r2SCAN gives a (110)-oriented film of FeN (about 9 Å thick) a density of states within about 0.2 eV of the Fermi energy of 0.594 states/eV per atom.